## gas-phase dissociative electron attachment e⁻ + WOF4(NHMe2) → WF4(NHMe2)⁻ (as loosely held pieces) + O
B2GP-PLYP-D3(BJ)//ωB97X-D3(BJ) results
remark: not checked against measurements; a ground state's spin is unsure
thermodynamic threshold (T = 0 K): 6.62 eV

## V(OH)3 + O⁺ + 2e⁻ channel in the electron ionization of gas-phase VO(OH)3
ωB97M-V//ωB97X-D3(BJ) results
remark: not checked against measurements; unsure, as CCSD(T) disagrees
thermodynamic threshold (T = 0 K): 19.47 eV